DFT results

At the rev-vdW-DF2 level, Ir(PF3)3* → Ir(PF3)2* + PF3* on Ir(111) (remark: this method puts whole depositions too far uphill) shows a reaction energy (each species adsorbed separately) of -0.26 eV.
According to RPBE//r2SCAN+rVV10, the reaction Al(iBu)3 → Al(iBu)2* + iBu* (Al(iBu)3 = triisobutylaluminium) on bare W(110) surface (surface cell area 1.48 nm²) (remark: not checked against measurements) has a reaction energy (from the separated reactants to the adsorbed products) of -0.74 eV.
At the r2SCAN+rVV10//rev-vdW-DF2 level, the reaction Sc(MeCp)2* + H* → Sc(MeCp)* + MeCpH* on Al/Sc-terminated Al3Sc(111) (MeCpH: 1-methylcyclopentadiene) (remark: this method puts whole depositions too far uphill) shows a reaction energy (each species adsorbed separately) of 0.68 eV.
According to rev-vdW-DF2//r2SCAN+rVV10, the reaction H* + H* → H2(g) (recombinative desorption) at a threefold atom at the trench's edge and the dimer atom that it bears (Ga-H and As-H) on otherwise clean GaAs(001)-β2(2×4) surface (2.55 nm² supercell) (remark: not checked against measurements) has a reaction energy (to the separated products) of 0.07 eV, a reaction energy (to the adsorbed products, before desorption) of 0.01 eV and a desorption energy of the gaseous product of 0.06 eV.
According to rev-vdW-DF2//r2SCAN+rVV10, the reaction [C4H9S]* + HfI4 → I* + [C4H9S]HfI3 at a full inhibitor layer of butanethiol (bound by BuSH → C4H9S* + ½ H2; 5.7 per nm²) on bare Ru(0001) surface (surface cell area 1.57 nm²) (remark: not checked against measurements) has a reaction energy (from the separated reactants to the adsorbed products) of -0.36 eV.
At the ωB97M-V//r2SCAN+rVV10 level, the reaction Hf(NEtMe)4 → Hf(NEtMe)3* + NEtMe* (Hf(NEtMe)4 = tetrakis(ethylmethylamido)hafnium) on bare noncrystalline HfO2 (surface cell area 1.19 nm²) (remark: not checked against measurements; one patch of a glass that a learned potential made) shows a reaction energy (from the separated reactants to the adsorbed products, with the surface annealed) of -4.85 eV.
At the rev-vdW-DF2//r2SCAN+rVV10 level, the reaction O-[C3H9Si]* + CoCp2 → O-Co(C5H5)* + [C3H9Si]C5H5 (CoCp2 = bis(cyclopentadienyl)cobalt) at a full inhibitor layer of (dimethylamino)trimethylsilane (bound by SiMe3(NMe2) + H* → SiC3H9* + C2H7N; 0.7 per nm²) on methylated a-SiO2 representing SiOCH, with surface densities of 2.8 nm⁻² for Si-CH3 and 1.4 nm⁻² for OH (surface cell area 1.45 nm²) (remark: not checked against measurements; one patch of a glass that a learned potential made; the slab may have a lower form) shows a reaction energy (from the separated reactants to the adsorbed products) of 1.36 eV.
According to ωB97M-V//r2SCAN+rVV10, the reaction C4H12NOSi* + H* → C4H13NOSi at a full inhibitor layer of bis(dimethylamino)dimethylsilane (bound by SiMe2(NMe2)2 + H* → SiC4H12N* + C2H7N; 2.0 per nm²) on β-Si3N4(0001) with 6.0 × 10¹⁴ cm⁻² OH and 6.0 × 10¹⁴ cm⁻² NH (surface cell area 1.50 nm²) (remark: r2SCAN+rVV10 missed its lab check on layers' densities and losses; the product isn't quite the equation's; the slab has a lower form) has a reaction energy (to the separated products) of 4.66 eV.
At the r2SCAN+rVV10//rev-vdW-DF2 level, PH_ads → H_ads + P_ads on CoSi(100), Co/Si-terminated (remark: not checked against measurements; the slab's lower magnetic state isn't used) shows a reaction energy (each species adsorbed separately) of -0.07 eV.
According to RPBE//rev-vdW-DF2, the reaction SiF* + H* → HF* + Si* on Mo(111) (remark: not checked against measurements) has a reaction energy (each species adsorbed separately) of 1.03 eV.
At the rev-vdW-DF2//r2SCAN+rVV10 level, the etch step (*Si)Si(OH)3 + OH(g) → *Si• + Si(OH)4(g) (OH• breaking the last Si-Si back bond; once the site has reacted with 2 H2O) on Si(111), with one H on each top Si atom (1.15 nm² cell) (remark: not checked against measurements; its electronic state is in doubt) shows a reaction energy (from the separated reactants to the adsorbed products, before desorption) of -3.97 eV and a desorption energy of the gaseous product of 0.41 eV.
According to optB88-vdW//r2SCAN+rVV10, the reaction RuCp2 → C10H9Ru* + H* (by C-H scission; RuCp2 = bis(cyclopentadienyl)ruthenium) on native oxide of tungsten, modeled as amorphous WO3 with 4.1 OH per nm² (surface cell area 1.46 nm²) (remark: not checked against measurements; one patch of a glass that a learned potential made) has a reaction energy (from the separated reactants to the adsorbed products) of 0.15 eV.
According to optB88-vdW//r2SCAN+rVV10, the reaction C2H5S* + H2 → EtSH + H* at a full inhibitor layer of ethanethiol (bound by EtSH → C2H5S* + ½ H2; 6.1 per nm²) on bare Cu(111) surface (surface cell area 1.48 nm²) (remark: r2SCAN+rVV10 missed its lab check on layers' densities and losses) has a reaction energy (from the separated reactants to the adsorbed products) of 0.48 eV, a reaction energy (from the separated reactants to the separated products) of 1.14 eV and a desorption energy of the gaseous product of 0.66 eV.
According to rev-vdW-DF2, dissociation of adsorbed cyclo[CH2CH2CH2CH2CH] into cyclo[CH2CH2CH2CHCH]* and H* on Al/Ni-terminated NiAl(110) (remark: not checked against measurements) has a reaction energy (each species adsorbed separately) of -0.07 eV.
According to optB88-vdW//rev-vdW-DF2, loss of one Br atom from adsorbed SiBr3 to the surface, forming SiBr2* and Br*, on Si-terminated MoSi2(112) in the tetragonal phase (remark: not checked against measurements) has a reaction energy (each species adsorbed separately) of -0.36 eV.
According to RPBE//rev-vdW-DF2, the reaction NH* + O* → OH* + N* on Si-terminated CoSi2(111) precovered with 16.1 Si per nm² (supercell area of 1.12 nm²) (remark: not checked against measurements; the surface itself rearranges) has a reaction energy (each species adsorbed separately) of -0.39 eV.
According to RPBE//rev-vdW-DF2, the decomposition IrH(PF3)* → Ir(PF3)* + H* over Si-terminated IrSi(011), indexed with b < a < c (remark: this method puts whole depositions too far uphill) has a reaction energy (each species adsorbed separately) of 0.37 eV.
At the RPBE//rev-vdW-DF2 level, the reaction Rh(PF3)2* + AlH3Cl* → RhH(PF3)2* + AlH2Cl* on Rh(111) (remark: this method puts whole depositions too far uphill; a bond is so stretched that an adsorbate may be little more than its pieces; a ligand is bound by another atom than usual) shows a reaction energy (each species adsorbed separately) of 0.02 eV.
According to rev-vdW-DF2, the formation of SiH2N(C(CH3)(NCH(CH3)2))(CH(CH3)2)* and H* from SiH3N(C(CH3)(NCH(CH3)2))(CH(CH3)2)* on the NiSi(111) surface terminated by Ni and Si atoms (remark: not checked against measurements) has a reaction energy (each species adsorbed separately) of -1.43 eV.
At the optB88-vdW//rev-vdW-DF2 level, H transfer from adsorbed N2H4 to adsorbed acac, giving Hacac* + NH2NH*, on Ni(111) (Hacac: acetylacetone (enol), acac: acetylacetonate) (remark: not checked against measurements) shows a reaction energy (each species adsorbed separately) of -0.03 eV.
According to optB88-vdW//rev-vdW-DF2, C2H4(ads) → CH2CH(ads) + H(ads) on Si-terminated C54-phase TiSi2(111) (remark: not checked against measurements) has a reaction energy (each species adsorbed separately) of -0.02 eV.
According to HSE06-D3(BJ)//r2SCAN+rVV10, the reaction NH2* + H* → NH3(g) (recombinative desorption) at two neighbouring top atoms (Ga-NH2 and Ga-H) on otherwise hydrogen-terminated GaN(0001) surface with one substitutional silicon atom on the nearest same-sublattice top-layer site not bonded to the reaction site (3/4 ML H, 1.05 nm² supercell) (remark: not checked against measurements; the surface rearranged as it relaxed) has a reaction energy (to the separated products) of 2.90 eV, a reaction energy (to the adsorbed products, before desorption) of 1.37 eV and a desorption energy of the gaseous product of 1.53 eV.
At the rev-vdW-DF2//r2SCAN+rVV10 level, the reaction [C2H2N3]H* + MoCl5 → [C2H2N3]MoCl4* + HCl at a full inhibitor layer of 1,2,4-triazole (bound by triazole + OH* → C2H2N3* + H2O; 2.7 per nm²), less one molecule per cell, on amorphous Al2O3 with 7.2 OH/nm² (surface cell area 1.11 nm²) (remark: not checked against measurements; one patch of a glass that a learned potential made; the slab has a lower form) shows a reaction energy (from the separated reactants to the separated products) of 1.10 eV.
At the r2SCAN+rVV10//rev-vdW-DF2 level, splitting of chemisorbed AlHBr into adsorbed AlBr and a hydrogen adatom on Al-terminated Al3Ti(110) (remark: this method puts whole depositions too far uphill) shows a reaction energy (each species adsorbed separately) of 0.07 eV.